{"compound": "Am4N5Y", "space_group": "#87", "method": "r²SCAN", "n(N 2p) per atom summed over filled states": 3.9, "N 2p-band center vs. E_F (occupied states) [eV]": -2.74}
{"compound": "La2Rh3Sn", "space_group": "#166", "method": "r²SCAN", "n(Sn 5s) per atom summed over filled states": 1.2, "Sn 5s-band center vs. E_F (occupied states) [eV]": -8.50, "n(Sn 5p) per atom summed over filled states": 2.7, "Sn 5p-band center vs. E_F (occupied states) [eV]": -3.31}
{"compound": "CuAsO3", "space_group": "R-3", "method": "r²SCAN", "n(Cu 3d) per atom summed over filled states": 9.7, "Cu 3d-band center vs. E_F (occupied states) [eV]": -0.63, "n(As 4s) per atom summed over filled states": 0.8, "As 4s-band center vs. E_F (occupied states) [eV]": -12.20, "n(As 4p) per atom summed over filled states": 1.2, "As 4p-band center vs. E_F (occupied states) [eV]": -8.25}
{"compound": "Al2O4Sr", "space_group": "#4", "method": "r²SCAN", "n(Al 3p) per atom summed over filled states": 0.7, "Al 3p-band center vs. VBM (occupied states) [eV]": -2.76, "n(O 2p) per atom summed over filled states": 5.3, "O 2p-band center vs. VBM (occupied states) [eV]": -1.76}
{"compound": "ZnGa4Al2", "space_group": "P21/m", "method": "r²SCAN", "n(Al 3p) per atom summed over filled states": 2.0, "Al 3p-band center vs. E_F (occupied states) [eV]": -4.29}
{"compound": "SrLa2Cu2", "space_group": "P4/mbm", "method": "r²SCAN", "n(La 5d) per atom summed over filled states": 2.6, "La 5d-band center vs. E_F (occupied states) [eV]": -1.45, "n(La 4f) per atom summed over filled states": 0.1, "La 4f-band center vs. E_F (occupied states) [eV]": -1.43, "n(Cu 3d) per atom summed over filled states": 9.7, "Cu 3d-band center vs. E_F (occupied states) [eV]": -3.14}
{"compound": "C20H14ClNO3", "space_group": "#2", "method": "r²SCAN+rVV10", "n(N 2p) per atom summed over filled states": 3.7, "N 2p-band center vs. VBM (occupied states) [eV]": -6.31, "n(Cl 3p) per atom summed over filled states": 5.1, "Cl 3p-band center vs. VBM (occupied states) [eV]": -3.62}
{"compound": "RaAlSi5O2N7", "space_group": "P1", "method": "r²SCAN", "n(Al 3p) per atom summed over filled states": 0.8, "Al 3p-band center vs. VBM (occupied states) [eV]": -4.26, "n(Si 3p) per atom summed over filled states": 1.1, "Si 3p-band center vs. VBM (occupied states) [eV]": -5.10, "n(O 2p) per atom summed over filled states": 5.2, "O 2p-band center vs. VBM (occupied states) [eV]": -4.37}
{"compound": "AuC2SbZr4", "space_group": "#187", "method": "r²SCAN", "n(Zr 4d) per atom summed over filled states": 3.0, "Zr 4d-band center vs. E_F (occupied states) [eV]": -2.81, "n(Au 5d) per atom summed over filled states": 9.6, "Au 5d-band center vs. E_F (occupied states) [eV]": -4.85, "n(C 2p) per atom summed over filled states": 3.3, "C 2p-band center vs. E_F (occupied states) [eV]": -3.31}
{"compound": "Hf2CuZn16", "space_group": "R3m", "method": "r²SCAN", "n(Hf 5d) per atom summed over filled states": 3.9, "Hf 5d-band center vs. E_F (occupied states) [eV]": -2.15, "n(Cu 3d) per atom summed over filled states": 9.8, "Cu 3d-band center vs. E_F (occupied states) [eV]": -3.30, "n(Zn 3d) per atom summed over filled states": 10, "Zn 3d-band center vs. E_F (occupied states) [eV]": -8.00}
{"compound": "BaInPt2", "space_group": "#194", "method": "r²SCAN", "n(Ba 5p) per atom summed over filled states": 6.0, "Ba 5p-band center vs. E_F (occupied states) [eV]": -13.63, "n(Pt 5d) per atom summed over filled states": 9.2, "Pt 5d-band center vs. E_F (occupied states) [eV]": -2.81, "n(In 5s) per atom summed over filled states": 1.3, "In 5s-band center vs. E_F (occupied states) [eV]": -6.18}
{"compound": "Al3GaRu4", "space_group": "#47", "method": "r²SCAN", "n(Ru 4d) per atom summed over filled states": 7.6, "Ru 4d-band center vs. E_F (occupied states) [eV]": -2.12, "n(Ga 4s) per atom summed over filled states": 0.9, "Ga 4s-band center vs. E_F (occupied states) [eV]": -7.49, "n(Ga 4p) per atom summed over filled states": 2.1, "Ga 4p-band center vs. E_F (occupied states) [eV]": -3.85}
{"compound": "Ba2CuGe4Zn3", "space_group": "#115", "method": "r²SCAN", "n(Ba 5p) per atom summed over filled states": 6.0, "Ba 5p-band center vs. E_F (occupied states) [eV]": -13.33, "n(Cu 3d) per atom summed over filled states": 9.8, "Cu 3d-band center vs. E_F (occupied states) [eV]": -2.82, "n(Zn 3d) per atom summed over filled states": 10, "Zn 3d-band center vs. E_F (occupied states) [eV]": -7.47}
{"compound": "InOsPbTh2", "space_group": "#11", "method": "r²SCAN", "n(In 5s) per atom summed over filled states": 1.1, "In 5s-band center vs. E_F (occupied states) [eV]": -5.58, "n(In 5p) per atom summed over filled states": 1.9, "In 5p-band center vs. E_F (occupied states) [eV]": -2.97, "n(Pb 6s) per atom summed over filled states": 1.6, "Pb 6s-band center vs. E_F (occupied states) [eV]": -8.43}
{"compound": "Ba2MgSn4Zn3", "space_group": "#115", "method": "r²SCAN", "n(Ba 5p) per atom summed over filled states": 6.0, "Ba 5p-band center vs. E_F (occupied states) [eV]": -13.95, "n(Zn 3d) per atom summed over filled states": 10, "Zn 3d-band center vs. E_F (occupied states) [eV]": -7.63, "n(Sn 5s) per atom summed over filled states": 1.7, "Sn 5s-band center vs. E_F (occupied states) [eV]": -7.34}
{"compound": "Cs3PaPb2S6", "space_group": "#12", "method": "r²SCAN+rVV10", "n(Pa 5f) per atom summed over filled states": 1.6, "Pa 5f-band center vs. VBM (occupied states) [eV]": -1.12, "n(S 3p) per atom summed over filled states": 4.7, "S 3p-band center vs. VBM (occupied states) [eV]": -1.66}
{"compound": "La3N4Nb", "space_group": "#31", "method": "r²SCAN", "n(La 5d) per atom summed over filled states": 1.6, "La 5d-band center vs. E_F (occupied states) [eV]": -3.31, "n(La 4f) per atom summed over filled states": 0.2, "La 4f-band center vs. E_F (occupied states) [eV]": -2.76, "n(Nb 4d) per atom summed over filled states": 3.0, "Nb 4d-band center vs. E_F (occupied states) [eV]": -4.74}
{"compound": "AlLaPtZn2", "space_group": "#44", "method": "r²SCAN", "n(La 5d) per atom summed over filled states": 2.3, "La 5d-band center vs. E_F (occupied states) [eV]": -2.43, "n(La 4f) per atom summed over filled states": 0.2, "La 4f-band center vs. E_F (occupied states) [eV]": -1.74, "n(Pt 5d) per atom summed over filled states": 9.1, "Pt 5d-band center vs. E_F (occupied states) [eV]": -3.58}
{"compound": "Ga6Rh4Y", "space_group": "#187", "method": "r²SCAN", "n(Ga 4p) per atom summed over filled states": 2.0, "Ga 4p-band center vs. E_F (occupied states) [eV]": -3.79}
{"compound": "GaNSr2Zn", "space_group": "#11", "method": "r²SCAN", "n(Zn 3d) per atom summed over filled states": 9.9, "Zn 3d-band center vs. E_F (occupied states) [eV]": -7.06, "n(Ga 4s) per atom summed over filled states": 1.7, "Ga 4s-band center vs. E_F (occupied states) [eV]": -5.66, "n(Ga 4p) per atom summed over filled states": 2.9, "Ga 4p-band center vs. E_F (occupied states) [eV]": -1.16}
{"compound": "CCuK2O7P", "space_group": "#2", "method": "r²SCAN", "n(K 3p) per atom summed over filled states": 6.0, "K 3p-band center vs. VBM (occupied states) [eV]": -11.41, "n(Cu 3d) per atom summed over filled states": 9.1, "Cu 3d-band center vs. VBM (occupied states) [eV]": -2.86, "n(C 2p) per atom summed over filled states": 1.4, "C 2p-band center vs. VBM (occupied states) [eV]": -6.80}
{"compound": "AgCl6SbTl2", "space_group": "#14", "method": "r²SCAN+rVV10", "n(Tl 6s) per atom summed over filled states": 2.0, "Tl 6s-band center vs. VBM (occupied states) [eV]": -4.11, "n(Tl 6p) per atom summed over filled states": 0.7, "n(Ag 4d) per atom summed over filled states": 9.9, "Ag 4d-band center vs. VBM (occupied states) [eV]": -2.57, "n(Sb 5s) per atom summed over filled states": 2.0}
{"compound": "Ba2AuZnSn2", "space_group": "P-6m2", "method": "r²SCAN", "n(Ba 5p) per atom summed over filled states": 6.0, "Ba 5p-band center vs. E_F (occupied states) [eV]": -13.60, "n(Au 5d) per atom summed over filled states": 9.7, "Au 5d-band center vs. E_F (occupied states) [eV]": -4.40, "n(Zn 3d) per atom summed over filled states": 10, "Zn 3d-band center vs. E_F (occupied states) [eV]": -7.18}
{"compound": "AgAsGa2O6", "space_group": "#15", "method": "r²SCAN", "n(As 4s) per atom summed over filled states": 0.5, "As 4s-band center vs. VBM (occupied states) [eV]": -9.87, "n(As 4p) per atom summed over filled states": 1.2, "As 4p-band center vs. VBM (occupied states) [eV]": -5.99, "n(O 2p) per atom summed over filled states": 5.0, "O 2p-band center vs. VBM (occupied states) [eV]": -3.36}
{"compound": "K4PaPu3S8", "space_group": "#166", "method": "r²SCAN+rVV10", "n(K 3p) per atom summed over filled states": 6.0, "K 3p-band center vs. E_F (occupied states) [eV]": -15.13, "n(Pa 6d) per atom summed over filled states": 2.3, "n(Pa 5f) per atom summed over filled states": 1.8, "Pa 5f-band center vs. E_F (occupied states) [eV]": -1.58, "n(Pu 6d) per atom summed over filled states": 1.9}
{"compound": "O4PdSb", "space_group": "#65", "method": "r²SCAN", "n(Pd 4d) per atom summed over filled states": 8.1, "Pd 4d-band center vs. E_F (occupied states) [eV]": -3.86, "n(Sb 5s) per atom summed over filled states": 0.8, "Sb 5s-band center vs. E_F (occupied states) [eV]": -9.91, "n(Sb 5p) per atom summed over filled states": 1.1, "Sb 5p-band center vs. E_F (occupied states) [eV]": -6.62}
{"compound": "Ru2SnSi", "space_group": "P4/mmm", "method": "r²SCAN", "n(Ru 4d) per atom summed over filled states": 7.6, "Ru 4d-band center vs. E_F (occupied states) [eV]": -2.83, "n(Sn 5s) per atom summed over filled states": 1.2, "Sn 5s-band center vs. E_F (occupied states) [eV]": -8.92, "n(Sn 5p) per atom summed over filled states": 2.5, "Sn 5p-band center vs. E_F (occupied states) [eV]": -4.99}
{"compound": "Ba3NaNbO6", "space_group": "#167", "method": "r²SCAN", "n(Ba 5p) per atom summed over filled states": 5.9, "Ba 5p-band center vs. VBM (occupied states) [eV]": -10.54, "n(Nb 4d) per atom summed over filled states": 2.6, "Nb 4d-band center vs. VBM (occupied states) [eV]": -2.83, "n(O 2p) per atom summed over filled states": 5.2, "O 2p-band center vs. VBM (occupied states) [eV]": -1.32}
{"compound": "BaIr3Si7", "space_group": "R-3c", "method": "r²SCAN", "n(Ba 5p) per atom summed over filled states": 5.9, "Ba 5p-band center vs. E_F (occupied states) [eV]": -12.37, "n(Ir 5d) per atom summed over filled states": 8.1, "Ir 5d-band center vs. E_F (occupied states) [eV]": -3.48, "n(Si 3p) per atom summed over filled states": 2.7, "Si 3p-band center vs. E_F (occupied states) [eV]": -4.43}
{"compound": "CeHgLaO2", "space_group": "#107", "method": "r²SCAN", "n(La 5d) per atom summed over filled states": 1.6, "La 5d-band center vs. E_F (occupied states) [eV]": -3.98, "n(La 4f) per atom summed over filled states": 0.2, "La 4f-band center vs. E_F (occupied states) [eV]": -3.66, "n(Ce 5d) per atom summed over filled states": 1.6, "Ce 5d-band center vs. E_F (occupied states) [eV]": -4.20}
{"compound": "Al2Ba2Sb3", "space_group": "#12", "method": "r²SCAN+rVV10", "n(Ba 5p) per atom summed over filled states": 6.0, "Ba 5p-band center vs. E_F (occupied states) [eV]": -14.12, "n(Al 3p) per atom summed over filled states": 2.0, "n(Sb 5s) per atom summed over filled states": 1.6, "Sb 5s-band center vs. E_F (occupied states) [eV]": -9.39, "n(Sb 5p) per atom summed over filled states": 4.1}
{"compound": "C19H15NO2S", "space_group": "#2", "method": "r²SCAN+rVV10", "n(C 2p) per atom summed over filled states": 2.8, "C 2p-band center vs. VBM (occupied states) [eV]": -5.41, "n(H 1s) per atom summed over filled states": 0.7, "H 1s-band center vs. VBM (occupied states) [eV]": -6.42, "n(O 2p) per atom summed over filled states": 4.8, "O 2p-band center vs. VBM (occupied states) [eV]": -4.96}